When the conversion of adsorbed Al(C2H5)3Cl and adsorbed NiCl into adsorbed Al(C2H5)2Cl and adsorbed Ni(C2H5)Cl on Al-terminated Ni2Al3(10-11) is calculated with harmonic transition-state theory on rev-vdW-DF2 (remark: this method missed its lab check on barriers), the log₁₀(k1/s⁻¹), forward step, per site with θ = 1 for each adsorbed reactant, T = 200 °C is 0.8, the log₁₀(k1/s⁻¹), forward step, per site with θ = 1 for each adsorbed reactant, T = 300 °C is 2.8, the log₁₀(k1/s⁻¹), forward step, per site with θ = 1 for each adsorbed reactant, T = 400 °C is 4.2 and the base-10 logarithm of the per-site reverse rate constant in s⁻¹ at 300 °C and unit coverages is -1.2.
We ran harmonic transition-state theory on optB88-vdW//rev-vdW-DF2 on the reaction SiH3Cl* → SiH3* + Cl* on Si-terminated NbSi2(10-12) precovered with 6.5 Br per nm² (1.53 nm² cell) (remark: the same calculation in rev-vdW-DF2 missed its lab check on clean surfaces' barriers; the surface itself rearranges; only an estimate, as no saddle converged) and found that its decadic logarithm of the forward rate coefficient in s⁻¹ at 200 °C is -1.2, its decadic logarithm of the forward rate coefficient in s⁻¹ at 300 °C is 0.9, its decadic logarithm of the forward rate coefficient in s⁻¹ at 400 °C is 2.3, its base-10 logarithm of the per-site reverse rate constant in s⁻¹ at 300 °C and unit coverages is 4.4 and its decadic logarithm of the reactive sticking coefficient at 300 °C in the absence of blocking by the layer is -11.4.
We ran harmonic transition-state theory on r2SCAN+rVV10//rev-vdW-DF2 on the reaction cyclo[C(CHC)CH(O)CHCHCH]* + O* → cyclo[C(CHC)CH(O)CHCCH]* + OH* on Rh(100) (remark: the same calculation in rev-vdW-DF2 missed its lab check on barriers) and found that its log₁₀(k1/s⁻¹), forward step, per site with θ = 1 for each adsorbed reactant, T = 200 °C is -2.0, its log₁₀(k1/s⁻¹), forward step, per site with θ = 1 for each adsorbed reactant, T = 300 °C is 0.6, its log₁₀(k1/s⁻¹), forward step, per site with θ = 1 for each adsorbed reactant, T = 400 °C is 2.4 and its base-10 logarithm of the per-site reverse rate constant in s⁻¹ at 300 °C and unit coverages is 4.7.
When the reaction Co(Cp)* → Co(cyclo[CCHCHCHCH])* + H* on Co/Si-terminated CoSi2(110) is calculated with harmonic transition-state theory on RPBE//rev-vdW-DF2, the decadic logarithm of the forward rate coefficient in s⁻¹ at 200 °C is 5.3, the decadic logarithm of the forward rate coefficient in s⁻¹ at 300 °C is 6.8, the decadic logarithm of the forward rate coefficient in s⁻¹ at 400 °C is 7.9 and the base-10 logarithm of the per-site reverse rate constant in s⁻¹ at 300 °C and unit coverages is 6.3.